Simulation summary

[r2SCAN+SOC] In2ZnTe4 in P-42m, positive charge carriers (holes) (remark: The undoped crystal's own electrons and holes change the coefficient by 10 μV/K or more up to 10¹⁸ per cm³ at 900 K, and the second set's often at heavier doping and lower temperature too. Those values hang on the gap, and on giving electrons and holes the same relaxation time. r2SCAN usually makes a gap too narrow. HSE06 gives these bands a gap of 1.23 eV): Seebeck coefficient α for a doping density of 1e+18/cm³ at 300 K = 376 μV K⁻¹, Seebeck coefficient α for a doping density of 1e+19/cm³ at 300 K = 205 μV K⁻¹, Seebeck coefficient α for a doping density of 1e+20/cm³ at 300 K = 111 μV K⁻¹, Seebeck coefficient α for a doping density of 1e+21/cm³ at 300 K = 41 μV K⁻¹
[HSE06+SOC] BiZnSr2P in P21/m, positive charge carriers (holes): Seebeck coefficient α for a doping density of 1e+18/cm³ at 300 K = 304 μV K⁻¹, Seebeck coefficient α for a doping density of 1e+19/cm³ at 300 K = 134 μV K⁻¹, Seebeck coefficient α for a doping density of 1e+20/cm³ at 300 K = 44 μV K⁻¹
[r2SCAN+SOC] Ge4TeSe3 in R3m, electron carriers (remark: The undoped crystal's own electrons and holes change the coefficient by 10 μV/K or more up to 10¹⁸ per cm³ at 300 K, up to 10¹⁹ at 600 K and up to 10²⁰ at 900 K, and the second set's often at heavier doping and lower temperature too. Those values hang on the gap, and on giving electrons and holes the same relaxation time. r2SCAN usually makes a gap too narrow. HSE06 gives these bands a gap of 0.21 eV): Seebeck coefficient α for a doping density of 1e+18/cm³ at 300 K = -203 μV K⁻¹, Seebeck coefficient α for a doping density of 1e+19/cm³ at 300 K = -185 μV K⁻¹, Seebeck coefficient α for a doping density of 1e+20/cm³ at 300 K = -65 μV K⁻¹, Seebeck coefficient α for a doping density of 1e+21/cm³ at 300 K = -33 μV K⁻¹
[r2SCAN+SOC] CaB6 in Pm-3m, holes (remark: The undoped crystal's own electrons and holes change the coefficient by 10 μV/K or more up to 10²⁰ per cm³ at 300 K, up to 10²⁰ at 600 K and up to 10²⁰ at 900 K, and the second set's often at heavier doping and lower temperature too. Those values hang on the overlap, and on giving electrons and holes the same relaxation time. r2SCAN can close a real gap. HSE06 gives these bands a gap of 0.37 eV): Seebeck coefficient α for a doping density of 1e+18/cm³ at 300 K = 19 μV K⁻¹, Seebeck coefficient α for a doping density of 1e+19/cm³ at 300 K = 34 μV K⁻¹, Seebeck coefficient α for a doping density of 1e+20/cm³ at 300 K = 89 μV K⁻¹, Seebeck coefficient α for a doping density of 1e+21/cm³ at 300 K = 36 μV K⁻¹
[r2SCAN+SOC] In2TeS5 in P1, electrons: Seebeck coefficient α for a doping density of 1e+18/cm³ at 300 K = -576 μV K⁻¹, Seebeck coefficient α for a doping density of 1e+19/cm³ at 300 K = -380 μV K⁻¹, Seebeck coefficient α for a doping density of 1e+20/cm³ at 300 K = -200 μV K⁻¹, Seebeck coefficient α for a doping density of 1e+21/cm³ at 300 K = -50 μV K⁻¹
[r2SCAN+SOC] NbBr4 in C2/m, positive charge carriers (holes) (remark: The undoped crystal's own electrons and holes change the coefficient by 10 μV/K or more up to 10¹⁸ per cm³ at 600 K and up to 10¹⁹ at 900 K, and the second set's often at heavier doping and lower temperature too. Those values, of which some even have their sign reversed, hang on the gap, and on giving electrons and holes the same relaxation time. r2SCAN usually makes a gap too narrow. HSE06 gives these bands a gap of 1.75 eV; The holes are so heavy that they may hop rather than move in bands, which the calculation assumes): Seebeck coefficient α for a doping density of 1e+18/cm³ at 300 K = 767 μV K⁻¹, Seebeck coefficient α for a doping density of 1e+19/cm³ at 300 K = 569 μV K⁻¹, Seebeck coefficient α for a doping density of 1e+20/cm³ at 300 K = 370 μV K⁻¹, Seebeck coefficient α for a doping density of 1e+21/cm³ at 300 K = 161 μV K⁻¹
[r2SCAN+SOC] CeSr2O4 in Pbam, electron carriers (remark: The electrons are so heavy that they may hop rather than move in bands, which the calculation assumes): Seebeck coefficient α for a doping density of 1e+18/cm³ at 300 K = -832 μV K⁻¹, Seebeck coefficient α for a doping density of 1e+19/cm³ at 300 K = -634 μV K⁻¹, Seebeck coefficient α for a doping density of 1e+20/cm³ at 300 K = -435 μV K⁻¹, Seebeck coefficient α for a doping density of 1e+21/cm³ at 300 K = -234 μV K⁻¹
[HSE06+SOC] CaAl2O4 in P21/m, electrons: Seebeck coefficient α for a doping density of 1e+18/cm³ at 300 K = -518 μV K⁻¹, Seebeck coefficient α for a doping density of 1e+19/cm³ at 300 K = -334 μV K⁻¹, Seebeck coefficient α for a doping density of 1e+20/cm³ at 300 K = -199 μV K⁻¹, Seebeck coefficient α for a doping density of 1e+21/cm³ at 300 K = -78 μV K⁻¹